Calculated properties

| crystal | space group | experiment | method | result |
|---|---|---|---|---|
| AlTi₂C | P6₃/mmc, no. 194 | AlTi2C (211 MAX phase, P63/mmc): density 4.1 g/cm³ | r2SCAN | ρ 4.03 g cm⁻³; energy relative to competing phases 24 meV/atom; crystal binding energy relative to isolated atoms 5.91 eV atom⁻¹; DOS(EF) 0.33 per eV per atom |
| Si2OS3 | P-4n2 | - | r2SCAN+rVV10 | ρ 2.16 g cm⁻³; energy relative to competing phases 42 meV/atom; crystal binding energy relative to isolated atoms 4.91 eV atom⁻¹ |
| AlLiO₂ | P-4m2, no. 115 | AlLiO2 (phase not stated): density 2.55 g/cm³ | r2SCAN | ρ 2.78 g cm⁻³; crystal binding energy relative to isolated atoms 5.62 eV atom⁻¹ |
| RhTe₃ | P2₁/c, no. 14 | - | r2SCAN+rVV10 | ρ 7.90 g cm⁻³; energy relative to competing phases 17 meV/atom; crystal binding energy relative to isolated atoms 3.69 eV atom⁻¹ |
| Ru₃MoB₄ | P-6m2, no. 187 | - | r2SCAN | ρ 8.87 g cm⁻³; energy relative to competing phases 123 meV/atom; crystal binding energy relative to isolated atoms 6.44 eV atom⁻¹; DOS(EF) 0.32 per eV per atom |
| AlOs₆Sc₄Si | P-3m1, no. 164 | - | r2SCAN | ρ 11.70 g cm⁻³; energy relative to competing phases 72 meV/atom; crystal binding energy relative to isolated atoms 6.61 eV atom⁻¹; DOS(EF) 0.90 per eV per atom |
| Bi2Te | P-3m1 | - | r2SCAN | ρ 8.89 g cm⁻³; energy relative to competing phases 161 meV/atom; crystal binding energy relative to isolated atoms 2.27 eV atom⁻¹; DOS(EF) 0.63 per eV per atom |
| HfMgS₃ | R-3, no. 148 | - | r2SCAN+rVV10 | ρ 4.82 g cm⁻³; energy relative to competing phases 33 meV/atom; crystal binding energy relative to isolated atoms 5.28 eV atom⁻¹ |
| AuYO₂ | R-3m, no. 166 | - | r2SCAN | ρ 8.00 g cm⁻³; crystal binding energy relative to isolated atoms 5.75 eV atom⁻¹ |
| ReMoAlO₆ | P4₂nm, no. 102 | - | r2SCAN | ρ 7.39 g cm⁻³; energy relative to competing phases 13 meV/atom; crystal binding energy relative to isolated atoms 6.03 eV atom⁻¹ |
| AlTiOs₂ | Fm-3m, no. 225 | - | PBEsol | ρ 13.58 g cm⁻³; energy relative to competing phases 2 meV/atom; DOS(EF) 0.66 per eV per atom |
| Ir₃Ru₂Mg | P-6m2, no. 187 | - | r2SCAN | ρ 15.63 g cm⁻³; energy relative to competing phases 110 meV/atom; crystal binding energy relative to isolated atoms 6.04 eV atom⁻¹; DOS(EF) 0.71 per eV per atom |
| WCs₂Se₂S₂ | Pnma, no. 62 | - | r2SCAN | ρ 4.38 g cm⁻³; energy relative to competing phases 3 meV/atom; crystal binding energy relative to isolated atoms 4.04 eV atom⁻¹ |
| SrGe₂O₅ | Pnma, no. 62 | - | r2SCAN | ρ 4.41 g cm⁻³; energy relative to competing phases 59 meV/atom; crystal binding energy relative to isolated atoms 5.17 eV atom⁻¹ |
| MnFeB6 | Cm | - | r2SCAN | ρ 4.92 g cm⁻³; energy relative to competing phases 49 meV/atom; crystal binding energy relative to isolated atoms 5.79 eV atom⁻¹; DOS(EF) 0.17 per eV per atom |
| SrAlSn | P63/mmc | - | r2SCAN | ρ 4.48 g cm⁻³; energy relative to competing phases 1 meV/atom; crystal binding energy relative to isolated atoms 3.41 eV atom⁻¹; DOS(EF) 0.16 per eV per atom |
| ordered BeSe₀.₈S₀.₂ | I-4m2, no. 119 | - | r2SCAN+rVV10 | ρ 3.96 g cm⁻³; energy relative to competing phases 9 meV/atom; crystal binding energy relative to isolated atoms 4.32 eV atom⁻¹ |
| AlInMgS₄ | Imma, no. 74 | - | r2SCAN+rVV10 | ρ 3.41 g cm⁻³; energy relative to competing phases 27 meV/atom; crystal binding energy relative to isolated atoms 4.14 eV atom⁻¹ |
| Th6Mn23-type Co₂₃Hf₆ | - | - | r2SCAN | ρ 10.88 g cm⁻³; energy relative to competing phases -24 meV/atom; crystal binding energy relative to isolated atoms 5.27 eV atom⁻¹; DOS(EF) 0.68 per eV per atom |
| alpha-AlNaO₂ | R-3m, no. 166 | density 3.61 g/cm³ (α-NaFeO2 type, high-pressure form, synthesised at 110 kbar and 900 C) | r2SCAN | ρ 3.62 g cm⁻³; energy relative to competing phases 29 meV/atom; crystal binding energy relative to isolated atoms 5.37 eV atom⁻¹ |
| Al₂ZnCuCa₂Sb₂O₁₂ | P4₂/n, no. 86 | - | r2SCAN | ρ 5.61 g cm⁻³; energy relative to competing phases 56 meV/atom; crystal binding energy relative to isolated atoms 5.11 eV atom⁻¹ |
| GaBa₂RbTe₄ | Pnma, no. 62 | - | r2SCAN+rVV10 | ρ 5.16 g cm⁻³; energy relative to competing phases 58 meV/atom; crystal binding energy relative to isolated atoms 3.71 eV atom⁻¹ |
| Ti₂Cu₃LiO₆ | P6₃/mcm, no. 193 | - | r2SCAN+U | ρ 4.83 g cm⁻³; energy relative to competing phases -11 meV/atom |
| OsIr3Al4 | Im-3m | - | r2SCAN | ρ 13.57 g cm⁻³; energy relative to competing phases -12 meV/atom; crystal binding energy relative to isolated atoms 6.43 eV atom⁻¹; DOS(EF) 0.14 per eV per atom |